Simulation summary

Q: What does r2SCAN+U give for Na3MnCl6 [P21/c]?
A: The first-neighbor distance r(Mn–Cl) is 2.32 Å and the first-neighbor distance r(Na–Cl) is 2.67 Å.

Q: What does r2SCAN+rVV10 give for C13H13ClCuN2O3 [#2]?
A: The first-neighbor distance r(H–C) is 1.08 Å, the first-neighbor distance r(C–O) is 1.23 Å, the first-neighbor distance r(N–C) is 1.32 Å, the shortest C–C distance is 1.37 Å, the first-neighbor distance r(Cu–O) is 1.93 Å and the first-neighbor distance r(Cu–Cl) is 2.28 Å.

Task: estimate the r²SCAN result for Mg3RhIr2In3 [#189].
Answer: first-neighbor distance r(Rh–In) 2.71 Å, first-neighbor distance r(Ir–In) 2.74 Å and first-neighbor distance r(Mg–Ir) 2.85 Å

Task: estimate the r2SCAN+rVV10 result for KAg3Cl6 [#65].
Answer: first-neighbor distance r(Ag–Cl) 2.42 Å and first-neighbor distance r(K–Cl) 3.15 Å